Calculated properties

G0W0@ωB97X-D3(BJ)//ωB97X-D3(BJ) gives gaseous P(iPr)Cl2 (name: dichloro(isopropyl)phosphine) an ionization energy of occupied level 7, counted from the highest, degenerate levels grouped of 14.2 eV, an ionization energy of occupied level 8, counted from the highest, degenerate levels grouped of 14.4 eV, an ionization energy of occupied level 9, counted from the highest, degenerate levels grouped of 14.9 eV, an ionization energy of occupied level 10, counted from the highest, degenerate levels grouped of 15.7 eV, an ionization energy of occupied level 11, counted from the highest, degenerate levels grouped of 16.2 eV and an ionization energy of occupied level 12, counted from the highest, degenerate levels grouped of 18.4 eV.
optB88-vdW//rev-vdW-DF2 predicts that AlH3(N(CH3)3) adsorbed on Al-terminated Al3Ta(110) precovered with 8.6 CH3O per nm² (1.4 nm² surface supercell) (remark: the same calculation in rev-vdW-DF2 missed its lab check on clean surfaces; an adsorbed state may be short-lived; it may split as it lands; the layer has a lower arrangement that the search missed) has an E_ads (negative if bound) of -0.48 eV.
RPBE//rev-vdW-DF2 predicts that the reaction CH3CH(CH3)OH* → CH3CH(CH2)OH* + H* on Mo(110) precovered with 2.3 acac per nm² (1.75 nm² cell, acac: acetylacetonate) (remark: the layer has a lower arrangement that the search missed; the clean surface's cell may differ in width) has a ΔE_TS relative to the clean surface (gas-phase reference for both) of 0.95 eV.
HSE06 gives Ca on Ga's site next to Si on Ga's site in β-Ga2O3 in C2/m (charge +1, spin 1/2, on the Ga site with 4 O at a mean 1.84 Å and the Ga site with 6 O at a mean 2.00 Å, about C1 symmetry, nucleus: Si with 4 O at 1.62 to 1.66 Å, part of the defect, 4.82 Å from the atom with the most spin) (remark: the isotropic part lacks core polarization) a smallest-magnitude principal value of the ²⁹Si hyperfine tensor of -0.17 MHz, a ²⁹Si A-tensor principal component of second-largest magnitude of 0.21 MHz and a silicon-29 hyperfine interaction along the principal axis of strongest coupling of 0.22 MHz.
r²SCAN-D4//ωB97X-D3(BJ) gives the gas-phase ligand exchange RuF5 + BCl3 → RuClF4 + BCl2F (remark: not checked against measurements) an enthalpy change of the reaction at 298 K of -118.4 kJ/mol.
rev-vdW-DF2 gives the band of the antisymmetric Si-H stretch of SiH2 bonded to two O (one mode per cell) at the reacting site after the step O-SiH2(NEt2)* + H2O → O-SiH2(OH)* + HNEt2 (earlier: SiH2(NEt2)2 binds at O-H and loses NEt2 as HNEt2) on amorphous InGaZnO₄ surface with 6.9 OH groups per nm² (1.2 nm² supercell) (remark: one small patch, and a learned potential made the glass; the product may have lower forms) a d_avg of the bonds involved in the stretching mode of 1.507 Å.
PBEsol predicts that B hopping along the Ir/TiN coincidence interface (Ir(111) ∥ TiN(111), Ti-terminated) (16:13 lattice match, 13.9° rotation, strains of 0.8% and 0.8% in TiN) (remark: the same calculation in r2SCAN missed its lab check; an idealized interface) has a B interstitial migration barrier along [-101] of 2.41 eV and a B interstitial migration barrier along [1-21] of 2.41 eV.
HISS + one-dimensional multiphonon theory with HSE06 coupling gives the point defect Nb_Cd in sphalerite-type cadmium telluride (net spin moment: 1 μB for charge +2, 2 μB for charge +1) (remark: other routes probably dominate; depends on where the coupling is taken; such values missed their lab check badly, and real capture can be far faster) a hole trapping cross-section at 300 K, direct multiphonon mechanism, trap charge +1 before capture of 1.1e-23 cm².
harmonic transition-state theory on RPBE//rev-vdW-DF2 predicts that the reaction Ir(EtCp)(chd)* → Ir(cyclo[CH2CHCHCHCHCH])(EtCp)* + H* on Ir(111) precovered with 3.7 NH per nm² (1.61 nm² cell, chd: 1,3-cyclohexadiene) (remark: the layer has a lower arrangement that the search missed; the search may have missed a lower arrangement of the layer; any barrier to entering the layer is left out; may be too fast, as any rise to the separated fragments isn't counted) has a log10 of the reactive sticking probability at 300 °C, assuming no blocking by the layer of -17.8.
HSE06 ΔSCF on r²SCAN geometries gives an O atom (neighbours Zn at 1.96 Å (which has 4 O), Zn at 1.97 Å (3 O), Zn at 2.05 Å (4 O), Zn at 2.09 Å (4 O); 2.95 Å from the defect) at an O vacancy (charge 0; the missing O was bonded to 2 Ga and 1 Zn; nearest metals Ga at 1.6 Å, Ga at 1.8 Å, Zn at 2.5 Å, Zn at 3.0 Å and Zn at 3.4 Å) in amorphous gallium-zinc oxide (1:5 Ga:Zn) (remark: not checked against measurements; a learned potential made the glass) an O 1s core-level binding energy shift relative to the O average in the defect-free film of 0.17 eV.
HSE06 predicts that the V_Te–V_Te center in zinc telluride (ZnTe) in F-43m (ground-state configuration in each charge state) (remark: not checked against measurements) has a lowest principal value of the force dipole tensor at defect charge q = 0 (positive when it dilates the crystal) of -10.1 eV, an intermediate eigenvalue of the elastic dipole tensor in charge state 0 (positive for lattice expansion) of -6.4 eV and a largest principal value of the elastic dipole tensor in charge state 0 (positive for lattice expansion) of -2.6 eV.
LDA predicts that Y/Ta co-substituted Pca2₁ Hf₀.₅Zr₀.₅O₂ (Y on 6.25% of cation sites, Ta on 6.25% of cation sites) (film orientation (001), biaxial strain 0%, one Hf₁₄Zr₁₄Y₂Ta₂O₆₄ SQS, switching path: uniform, via tetragonal) (remark: not checked against measurements) has a polarisation switching barrier of 50.6 meV per formula unit, a total energy change on polarization reversal with the dopant configuration frozen of -4.2 meV per formula unit and a switched charge density along c divided by two (P_s) of 55.7 μC/cm2.
r²SCAN on HSE06 geometries gives In on Si's site next to S on Si's site in diamond cubic Si in Fd-3m (charge 0, spin 1/2, about C3v symmetry, nucleus: Si with 4 Si at 2.36 Å, 4.49 Å from the atom with the most spin, mean of 3 alike) (remark: probably depends on the cell's size) a ∫(ρ↑ − ρ↓) dV over the atom's Voronoi cell of 0.001 electrons.
r²SCAN+rVV10 predicts that Mg and Ti co-doped wurtzite GaN (16.7% and 16.7% of cation sites, respectively) ((0001)-oriented film at -2% epitaxial strain, biaxial, one Ga₃₂Mg₈Ti₈N₄₈ special quasirandom structure, uniform switching through the hexagonal layered (h-BN-type) phase) has a V‡ per cation site of 21.95 Å3, an axial ratio c/a of the saddle-point configuration of 1.600 and a calculated VBM–CBM gap (at the transition state) of 1.5 eV.
HSE06 (partly with r²SCAN force constants) + T-matrix and Boltzmann transport gives Na on In's site in bixbyite In2O3 in Ia-3 (C2-symmetric In site, charge -2, no free-carrier scattering, 1e20 defects/cm³, 300 K, relaxation-time approximation) (remark: the same calculation in r2SCAN missed its lab check on dopants that give free carriers; the defect's scattering is probably a little low; the change in the bonds probably reaches beyond the atoms calculated) a frequency below which phonons carry 50% of the heat of 1.5 THz and a MFP below which phonons contribute 50% of the lattice thermal conductivity of 120 nm.
rev-vdW-DF2//r²SCAN+rVV10 gives the ligand transfer F* + SiCl(CH3)3 → Cl* + SiF(CH3)3, which hands Cl to a top Hf atom (originally bonded to 6 F) on amorphous-phase HfF₄ (surface unit cell of 1.39 nm²) (remark: not checked against measurements; one site of one small amorphous model) an adsorption energy E_ads prior to reaction, with negative values for exothermic adsorption of -0.70 eV, a ΔE_rxn (separated reactants → separated products) of -0.14 eV, a final-state energy before desorption, relative to the separated reactants of -0.90 eV and an E_des of the gaseous product of 0.76 eV.
PBEsol ΔSCF on r²SCAN+rVV10 geometries predicts that a C atom (bonded to 3 H and C; 2.6 Å above the adsorbate-free surface's top heavy atom; one of 2 alike) of intact adsorbed AlEt3 on β-phase Si₃N₄(0001) with F and NH densities of 6.0 and 6.0 per nm² (adsorbate coverage of 0.67 per nm²) (remark: not checked against measurements; at best metastable, as a reacted form is lower) has a C 1s core-level shift with respect to C bound to 3 H and one C in gas-phase triethylaluminum of -1.19 eV.
LAK on r²SCAN geometries gives 3C-SiC (F-43m) with Zn on 6.25% of the Si sites (3.0×10²¹ cm⁻³) (periodic array of neutral dopants, at the undoped r2SCAN lattice, no spin-orbit coupling) (remark: not checked against measurements; its carriers are neither clearly free nor bound; the valence band edge is ill-defined) a calculated band-centre energy of the second-lowest minority-spin gap-state band, referenced to the VBM of 0.50 eV, a calculated minimum of the second-lowest minority-spin dopant-induced band in the gap relative to the valence band maximum of 0.24 eV, a calculated E_top − E_VBM of the second-lowest minority-spin impurity band in the gap of 0.76 eV, an occupation of the second minority-spin in-gap impurity band counted up from the lowest of 7 %, a Zn weight of the second-lowest minority-spin in-gap impurity band of 17 % and a contribution of the neighbors of Zn to the second-lowest minority-spin impurity band in the gap of 41 %.
harmonic transition-state theory on optB88-vdW//rev-vdW-DF2 predicts that the reaction MoO2Cl2* → MoO2Cl* + Cl* on Si-terminated tetragonal MoSi2(112) precovered with 7.3 H per nm² (1.24 nm² cell) (remark: the same calculation in rev-vdW-DF2 missed its lab check on clean surfaces' barriers; the surface itself rearranges; the layer rearranges into a higher form than its reference, and a lower one may exist; may be too fast, as any rise to the separated fragments isn't counted) has a log10 of the reactive sticking probability at 300 °C, assuming no blocking by the layer of 0.0.
CCSD(T)//ωB97X-D3(BJ) gives the gas-phase ion-pair formation e⁻ + ZnH(NHtBu) → ZnH⁻ + NHtBu⁺ (rearranged) + e⁻ (remark: not checked against measurements) a thermochemical threshold E_th(0 K) of 7.80 eV.
HSE06 ΔSCF on r²SCAN+rVV10 geometries gives a C atom (in a molecule with no bond to the surface; bonded to 2 H, C and P) of intact adsorbed BuPO3H2 on trimethylsilylated α-cristobalite SiO₂(101) (2.4 OSiMe3/nm², 2.4 OH/nm²) (adsorbate coverage of 0.61 per nm²) (remark: its lab check passed, but had no case like this; one of several forms of this termination) a C 1s core-level binding energy (CLBE, from the surface's pre-adsorption vacuum level, aligned to one measured peak) of 290.02 eV.
r²SCAN predicts that an O atom (bonded to 2 In and 1 Ga; to 3 In and 1 Ga without the defect; 3.43 Å from the defect) at interstitial H (charge -1; as a hydroxyl; nearest metals In at 2.6 Å, Ga at 2.6 Å, In at 2.7 Å, Ga at 2.8 Å and In at 2.8 Å) in amorphous 2:3:1 indium-gallium-zinc oxide (remark: such values missed their lab check; a learned potential made the glass; metals trap two of the electrons, and in HSE06 such forms are almost never as stable as charge +1; includes a lasting rearrangement of the glass) has a ¹⁷O quadrupole coupling C_Q (eQV_zz/h) of 5.21 MHz and a η_Q of 0.55.
transition-state theory on PBEsol gives a single Pt adatom on Rh(110) (remark: the same calculation in r2SCAN+rVV10 missed its lab check on barriers) a jump rate per path along the easiest diffusion direction at 25 °C of 0.022 s⁻¹, a jump rate per path along the easiest diffusion direction at 100 °C of 13 s⁻¹, a jump rate per path along the easiest diffusion direction at 250 °C of 19000 s⁻¹ and a jump rate per path along the easiest diffusion direction at 400 °C of 1.1e+06 s⁻¹.
r²SCAN predicts that the point defect Ti_Ga in zincblende gallium antimonide in F-43m (ground-state configuration in each charge state) (remark: not checked against measurements) has an elastic dipole P at charge -1, Fermi level at the valence band maximum, with P_ij = P δ_ij (positive for expansion of the host) of 2.7 eV.